Calculations on the band of the antisymmetric N-H stretch of weakly hydrogen-bonded NH2 bonded to Si (2 modes per cell) at the reacting site after the step N-MoF5* + NH3 → N-MoF4(NH2)* + HF (earlier: MoF6 binds at N-H and loses F as HF; one surface proton had also moved) on β-Si3N4(0001) surface terminated with 6.0 NH2 and 6.0 NH per nm² (1.5 nm² supercell) with PBEsol (remark: the product may have lower forms) yield an average length of the stretching bonds of 1.022 Å.

With PBEsol, we obtain for the band of the Al-O stretch of OH bonded to Al (one mode per cell) at the reacting site after the step Al-O-H* + HfCl4 → Al-O-HfCl3* + HCl (earlier: AlMe3 monomer binds at O-H and loses Me as CH4, then H2O replaces the grafted group's Me with OH, releasing CH4 (twice)) on SiO2(101) (α-cristobalite, 4.9 single silanols/nm²) (1.6 nm² supercell) (remark: the product may have lower forms) an average length of the stretching bonds of 1.733 Å.

With r2SCAN+rVV10, we obtain for the band of the Si-Cl stretch of Cl bonded to Si (mixed with the motion of the slab's own bonds; 3 modes per cell) at the reacting site after the step SiH2Cl2(g) → SiH2Cl* + Cl* (at two bonded surface atoms (bare Si and bare Si)) on otherwise hydrogen-terminated Si(110) surface (1.3 nm² supercell) (remark: the product may have lower forms) an average length of the stretching bonds of 2.071 Å, a bond-parallel Cartesian force constant k∥ between the two bonded atoms of 13.9 eV/Å² and a proportion of the band due to the named motion of 60 %.

Calculations on the band of the symmetric Ru-O stretch of O bonded to three Ru and Ti (the lower in wavenumber of 2 such; one mode per cell) at the reacting site after the step TiCl4 → TiCl3* + Cl* on Ru(0001), with a quarter layer of O in hcp hollows (2×2) (1.0 nm² supercell) with PBEsol (remark: the product may have lower forms) yield an average length of the stretching bonds of 2.159 Å.

With rev-vdW-DF2, we obtain for the band of the Mo-F stretch of F bonded to Mo (the lower in wavenumber of 2 such; one mode per cell) at the reacting site after the step O-H* + MoF6 → O-MoF5* + HF on hydroxylated α-Al2O3(0001) with a bridging OH density of 15.3 nm⁻² (1.4 nm² supercell) (remark: the product may have lower forms) an average length of the stretching bonds of 1.906 Å.

Calculations on the band of the symmetric C-H stretch of CH3 bonded to C (the lower in wavenumber of 2 such; one mode per cell) at the reacting site before the step ZnEt* → Zn* + Et* (earlier: ZnEt2 dissociates at its bond to Et) on adsorbate-free Ir(111) (1.0 nm² supercell) with PBEsol yield an average length of the stretching bonds of 1.111 Å.

Calculations on the band of the antisymmetric Hf-N stretch of N bonded to two C and Hf (mixed with the rock of CH3 bonded to N; skeletal bend at N bonded to two C and Hf; 2 modes per cell) at the reacting site after the step O-H* + Hf(NMe2)4 → O-Hf(NMe2)3* + HNMe2 on (10-10) face of AlN whose topmost Al atoms each carry one OH and whose topmost N atoms each carry one H (0.9 nm² supercell) with r2SCAN+rVV10 (remark: the product may have lower forms) yield an average length of the stretching bonds of 2.071 Å.

With PBEsol, we obtain for the band of the O-H stretch of weakly hydrogen-bonded OH bonded to two Zn (one mode per cell) at the reacting site before the step O-H* + O-SiH3* → (O)2SiH2* + H2 (earlier: SiH3(NiPr2) binds at O-H and loses NiPr2 as HNiPr2) on a-InGaZnO4 surface at a coverage of 6.9 OH/nm² (1.2 nm² supercell) (remark: one small patch, and a learned potential made the glass) an average length of the stretching bonds of 0.985 Å.

With PBEsol, we obtain for the band of the Hf-O stretch of OH bonded to Hf (mixed with the torsion of OH bonded to Hf; 3 modes per cell) at the reacting site before the step O-H* + HfI4 → O-HfI3* + HI on hydroxylated (-111) surface of monoclinic HfO2 with 2.3 terminal OH/nm² and 2.3 bridging OH/nm² (1.3 nm² supercell) an average length of the stretching bonds of 2.049 Å.